Calculated properties

Calculations on the gas-phase ligand-exchange TS for BBr3 + BCl3 → BBr2Cl + BBrCl2 (singlet PES, step 1/2) with ωB97X-D3(BJ) yield an absolute value of the imaginary frequency of 244 cm-1 and a net Hirshfeld charge on the first reactant moiety of -0.03 e. With ωB97X-D3(BJ), we obtain for the transition state of the gas-phase protolysis SiCl3OCH3 + CH3OH → SiCl2(OCH3)2 + HCl (singlet path) an absolute value of the imaginary frequency of 178 cm-1 and a net Hirshfeld charge on the first reactant moiety of -0.25 e. With ωB97X-D3(BJ), we obtain for the transition state of the gas-phase oxygen transfer Ir(CH2CHCH2)(CO)3 + N2O → IrO(CH2CHCH2)(CO)3 + N2 (singlet path, step 1 of 2) an absolute value of the imaginary frequency of 778 cm-1 and a net Hirshfeld charge on the first reactant moiety of 0.20 e. With ωB97X-D3(BJ), we obtain for the transition state of the gas-phase protolysis Si(CH3)4 + CH3C(O)OH → Si(CH3)3(OC(CH3)(O)) + CH4 (singlet path) an absolute value of the imaginary frequency of 1148 cm-1 and a net Hirshfeld charge on the first reactant moiety of 0.10 e.